DFT results

AM05 predicts that hexagonal PtAg intermetallic in P-6m2, No. 187 (uniaxially strained by +1.5% along [0001]) has a D(E) averaged from about 0.2 eV below to about 0.2 eV above EF of 0.387 states/eV per atom, an average Fermi velocity of 8.804 10⁵ m/s, an energy relative to the unstrained structure of 2.429 meV atom⁻¹ and a uniaxial tensile stress (negative in compression) of 3.631 GPa.
PBE predicts that tetragonal hafnium niobium chromium nitride Hf2Nb2CrN5 in I4/mmm, No. 139 ((001) in-plane biaxial strain of +2.4%, no out-of-plane cell relaxation) has a theoretical electronic band gap of 0.00 eV.
MACE-MPA-0 (machine-learned potential) predicts that hexagonal lithium gold phosphide Li2AuP in P63/mmc, No. 194 (-1.2% equibiaxial strain in (0001)) has a cell volume per atom of 15.3 Å³/atom.
r2SCAN predicts that RuCuAl4 in P4/nmm has a cell volume per atom of 16.2 Å³/atom.
PBE gives rhombohedral gallium lutetium aluminum oxide Ga2LuAlO6 in R3, No. 146 (uniaxially strained by -2% along [0001]) a theoretical electronic band gap of 3.28 eV.
PBEsol predicts that cubic cesium yttrium silver chloride Cs2YAgCl6 in Fm-3m, No. 225 (+2% equibiaxial strain in (001)) has a cell volume per atom of 30.1 Å³/atom.
WC predicts that orthorhombic Ni2Ag3Cu2Ga intermetallic in Pmmm, No. 47 has a DOS at the Fermi level of 0.311 states/eV per atom.
PBE predicts that Hg2Mg2S3Se in P3m1 has a volumetric mass density of 5.010 g/cm^3, an average distance from each atom to its closest neighbor of 2.527 Å, a lattice parameter a of 4.191 Å, a length of lattice vector c of 27.23 Å and a mean bond length between the Mg site and its 4 nearest neighbours of 2.522 Å.
PET-OMAD-S+D3(BJ) (machine-learned potential) predicts that a nanosheet of indium gallium sulfide InGaS2 (in the unit cell of InGaSe2) has a lowest ω_opt(Γ) (< 0 if imaginary) of 49.21 cm⁻¹.
revPBE gives tetragonal barium gallium tantalum oxide Ba2GaTaO6 in P4/mmm, No. 123 (remark: doubtful) a hole eff. mass (directional harmonic avg.) of 1.401 m₀.
PBE predicts that tetragonal sodium silver oxide NaAgO in I4/mmm, No. 139 (uniaxial [001] strain of +2%, laterally clamped) has an average distance from each atom to its closest neighbor of 2.187 Å, a d_min(Na–first shell) of 2.393 Å and a d_max from Na to its first coordination shell of 2.411 Å.
PBE gives tetragonal PtCoAl2 intermetallic in P4/mmm, No. 123 a net magnetization of 0.19 μB per atom.
rev-vdW-DF2 predicts that rhombohedral sodium titanium molybdenum oxide Na2TiMoO6 in R3, No. 146 ((0001) in-plane biaxial strain of +3%, no out-of-plane cell relaxation) (remark: doubtful) has a hole eff. mass (directional harmonic avg.) of 5.091 m₀.
PBE gives TiMoSe2 in P-3m1 a lattice parameter a of 3.398 Å, a length of lattice vector c of 6.802 Å, a volumetric mass density of 7.367 g/cm^3 and an average distance from each atom to its closest neighbor of 2.589 Å.
optB88-vdW gives monoclinic molybdenum rhenium telluride MoReTe4 in Cm, No. 8 (remark: doubtful: it relaxed to a cell whose proportions differ from the given one's by over 8%) a D(E) averaged from about 0.2 eV below to about 0.2 eV above EF of 0.557 states/eV per atom.
PBEsol gives trigonal indium gallium phosphide In2GaP3 in P3m1, No. 156 (+1.5% equibiaxial strain in (0001)) a lattice parameter a of 4.113 Å, a length of lattice vector c of 9.878 Å, a volumetric mass density of 4.501 g/cm^3, an average distance from each atom to its closest neighbor of 2.462 Å, a d_min(P–first shell) of 2.354 Å and a d_max from P to its first coordination shell of 2.550 Å.
GW (G0W0 from PBE) predicts that rock-salt sodium chloride has a theoretical smallest valence-to-conduction band gap at the same k-point of 8.136 eV. As measured, NaCl (Fm-3m) has a band gap of 8.5 eV (NaCl type).
mBJ gives hexagonal Sn6SiO8 in P63mc, No. 186 (remark: doubtful) a hole eff. mass (directional harmonic avg.) of 1.554 m₀.
RPBE gives trigonal magnesium cobalt oxide MgCo3O4 in P3m1, No. 156 (remark: doubtful) a net magnetization of 1.11 μB per atom.
SevenNet-l3i5 (machine-learned potential) gives CoNi2Si6 in P-3m1 (+6.75% shear strain between [1-100] and [0001]) an energy relative to the unstrained structure of 4.945 meV atom⁻¹ and a shear stress τ of 1.874 GPa.
HSE06 predicts that a sheet of PtSe2 has a theoretical electronic band gap of 1.94 eV.
LDA predicts that tetragonal VTiCN in P4/mmm, No. 123 (uniaxially strained by -1% along [001]) has a D(E) averaged from about 0.2 eV below to about 0.2 eV above EF of 0.506 states/eV per atom, an average Fermi velocity of 5.135 10⁵ m/s and a uniaxial tensile stress (negative in compression) of -7.109 GPa.
PBE predicts that tetragonal lithium manganese tin sulfide Li2MnSnS4 in I-42m, No. 121 has a maximum local spin moment of 4.156 Bohr magnetons.
rigid-ion Morse (force field) gives tetragonal barium zirconium titanium oxide Ba3ZrTi2O9 in P4/mmm, No. 123 (-1.2% equibiaxial strain in (001)) an energy relative to the unstrained structure of 3.754 meV atom⁻¹ and a mean in-plane stress (negative in compression) of -3.789 GPa.